Calculated properties

Crystal; Space group; System; Theory; Remark; Result
O vacancy with 2 of its neighboring O swapped for 2 N, near the a-HfO2/a-In2O3 interface; -; 5.4 Å from interface 1 on the amorphous HfO2 side; DFT-HSE06; "one site in one model; one charge is only metastable; a nearby site is lower; a lower state of another sort isn't counted; includes a wider rearrangement of the stack; this method missed its lab check"; "E(+3/+2) − EV, with EV of amorphous In2O3 2.60 eV; E(+2/+1) − EV, with EV of amorphous In2O3 4.18 eV; E(+2/0) − EV, with EV of amorphous In2O3 2.81 eV"
initially bare Ru(0001), after adsorbing 11.9 S per nm²; -; 0.76 nm² cell; r²SCAN+rVV10; "a rebuilt layer, which a real surface needn't reach; this method missed its lab check on level shifts"; "work function 5.23 eV; shift in work function (ΔΦ) caused by the surface modification 0.15 eV"
amorphous InGaZnO4 with 6.9 OH per nm²; -; "surface Ga atom (bonded to 3 O, and to C of the adsorbate; 1.0 Å below the adsorbate-free surface's top heavy atom) beside reacted GaMe3 (split into C2H6Ga (on O) and CH3 (on Ga)), coverage 0.86 per nm²"; r²SCAN ΔSCF on r²SCAN+rVV10 geometries; "its lab check passed, but had no case like this; one small patch, and a learned potential made the glass; the surface is metastable, as it has a lower form; other products may be lower"; "Ga 2p3/2 core-level shift with respect to the substrate line 0.02 eV; initial-state term of ΔEB(Ga 2p3/2) relative to the substrate line -0.17 eV; final-state relaxation term in BE(Ga 2p3/2) − BE(substrate Ga 2p3/2) 0.19 eV"
bare Mo(110); -; "reaction Hf(NEtMe)4 → C12H31HfN4* + H* (by C-H scission; Hf(NEtMe)4 = tetrakis(ethylmethylamido)hafnium), 1.12 nm² cell"; r²SCAN+rVV10; "this method missed its lab check on barriers; crowded by its periodic images"; "activation barrier from the adsorbed state 0.49 eV; ΔETS (vs. separated reactants) -3.14 eV"
amorphous mixed oxide of indium, gallium and zinc in the atomic proportions 1:3:6; -; Zn atom (bonded to 4 O at 1.95 to 2.03 Å), undefected host, quenched structure no. 3; r²SCAN with semicore states; "such values missed their lab check; a learned potential made the glass"; ⁶⁷Zn quadrupolar coupling constant C_Q 16.3 MHz
the Si vacancy on Sc/Si-terminated CrB-type ScSi(001); -; ideal cut; PBEsol + transition-state theory with r²SCAN vibrations; the same calculation in r2SCAN missed its lab check on pure metals' adatoms; "log10 of the defect diffusion coefficient along [100] in cm²/s at 300 °C -14.7; log10 of the surface mass-transport diffusivity δD (cm³/s) at 100 °C along [100], stoichiometric crystal -40.9; log10 of the surface mass-transport diffusivity δD (cm³/s) at 300 °C along [100], stoichiometric crystal -30.0; log10 of the surface mass-transport diffusivity δD (cm³/s) at 400 °C along [100], stoichiometric crystal -27.0"
zinc-blende InP; F-43m; molybdenum dopant on an indium site (MoIn), 1 × 10^20 defects per cm^3, each with charge +1 and 2 unpaired electrons, no phonon scattering by free carriers; PBEsol (partly with r²SCAN force constants) + T-matrix and Boltzmann transport; "the same calculation in r2SCAN missed its lab check on dopants that give free carriers; the defect's scattering is probably a little low; leaves out scattering by the defect's spin or reorientation"; "avg. phonon-defect scattering rate (ΔIFC only, f = 0.5 THz) 0.018 ns⁻¹; avg. phonon-defect scattering rate (ΔIFC only, f = 1 THz) 0.85 ns⁻¹; avg. phonon-defect scattering rate (ΔIFC only, f = 1.5 THz) 15 ns⁻¹; avg. phonon-defect scattering rate (ΔIFC only, f = 2 THz) 47 ns⁻¹; avg. phonon-defect scattering rate (ΔIFC only, f = 3 THz) 4.2 ns⁻¹"
gaseous Ti(NMe2)⁻; -; triplet, anion of: (dimethylamido)titanium; ωB97X-D3(BJ); -; "Ti Hirshfeld charge -0.54 e; net Hirshfeld charge on the dimethylamide ligand -0.46 e; Ti Hirshfeld spin population 1.96; Hirshfeld spin density on the NMe2 ligand 0.04"